Computed values

## NiScRhO5 (P21/c)
HSE06 results
remark: the magnetic order is undecided
net spin moment: 0.25 μB per atom

## cubic Laves phase Fe$_2$Pu
r2SCAN results
E$_f$: -0.01 eV atom⁻¹
measured: Fe2Pu (ζ): formation enthalpy = -27.3 kJ/mol

## Cd$_3$Cu$_2$O$_5$ (C2/c)
r²SCAN+U results
elastic shear modulus: 49 GPa
Young's modulus: 133 GPa

## Sc2VTe5 (C2/c)
r²SCAN+rVV10 results
site magnetic moment (max.): 2.60 Bohr magnetons
saturation magnetization: 0.00 T
E(lowest non-FM order) − E(FM): -3 meV per magnetic atom

## Mn$_4$VB$_3$ (I4/mcm), (213)-oriented surface
r2SCAN results
specific surface energy: 2.66 J m-2

## MnFeHfN3 (Pmm2)
r2SCAN results
E$_f$: -0.88 eV atom⁻¹

## NiInGe (C2/m)
r2SCAN results
E$_f$: -0.11 eV atom⁻¹

## Al$_2$Ga$_4$Te$_3$S$_3$ (Cmc2$_1$)
G0W0@r²SCAN (with r²SCAN's spin-orbit coupling added) results
calculated E$_g$^dir (G0W0+SOC): 2.13 eV
calculated minimum direct gap minus fundamental gap from G0W0 with spin-orbit coupling: 0.09 eV

## YBaGe$_2$ (Cmcm)
r2SCAN results
remark: the magnetic order is undecided
site magnetic moment (max.): 0.11 Bohr magnetons
saturation magnetization: 0.03 T
magnitude of the spin polarization at the Fermi level: 7 %

## InMgN (I$\bar{4}$m2)
r2SCAN results
E$_f$: -0.36 eV atom⁻¹

## IrNiY$_2$ (P2$_1$/m)
r2SCAN results
volume per atom: 20.8 Å3/atom

## IrNi$_2$O$_5$ (Pc)
r²SCAN+U results
site magnetic moment (max.): 1.61 Bohr magnetons
saturation magnetization: 0.29 T
magnitude of the spin polarization at the Fermi level: 96 %

## Ti2V5Al (P4/mmm)
PBEsol results
net spin moment: 0.00 μB per atom

## BaTeO$_6$S (P2$_1$/c)
r²SCAN+rVV10 results
E$_f$: -2.01 eV atom⁻¹

## FePO4 (C2221)
r²SCAN+U results
net spin moment: 0.00 μB per atom

## CsSi (I4$_1$/acd)
r2SCAN results
density: 3.54 g/cm^3
decomposition energy (negative if stable): 13 meV/atom
crystal binding energy relative to isolated atoms: 2.83 eV atom⁻¹

## Ba$_2$GeS$_4$ (Pnma)
G0W0@r²SCAN, before the exciton results
calculated G0W0 band gap without excitonic effects: 4.06 eV

## IrVO3 (P21)
r²SCAN+U results
net spin moment: 0.21 μB per atom

## TcW$_4$ (I4/m), (121)-oriented surface
r2SCAN results
E$_{vac}$ − E$_F$: 4.85 eV

## Ga$_3$La$_5$Ba (Pnma)
r2SCAN results
site magnetic moment (max.): 0.25 Bohr magnetons
saturation magnetization: 0.08 T
magnitude of the spin polarization at the Fermi level: 79 %
E(lowest non-FM order) − E(FM): 9 meV per magnetic atom

## Co$_2$ScGe (Fm$\bar{3}$m), double counting: fixed, bands: pbesol, kelvin: 600
PBEsol+DMFT at 600 K with a fixed double counting, paramagnetic results
PM-state E$_{gap}$ (DMFT): 0.0 eV
DMFT mass renormalization: 1.91
electronic specific heat coefficient γ per formula unit from dynamical mean-field theory: 34.8 mJ/(mol K²)
largest long-lived local moment along one axis in paramagnetic DMFT: 0.45 Bohr magnetons
maximum DMFT instantaneous local moment √⟨m_z²⟩: 1.43 Bohr magnetons

## TiHf$_2$O$_5$ (P$\bar{1}$)
r²SCAN+U results
E$_f$: -3.46 eV atom⁻¹

## Mo$_2$SnZnO$_6$ (R3)
r²SCAN+U results
elastic shear modulus: 65 GPa
Young's modulus: 173 GPa

## Ni$_2$MgO$_4$ (I4$_1$/amd)
r²SCAN+U results
density: 4.90 g/cm^3
decomposition energy (negative if stable): 37 meV/atom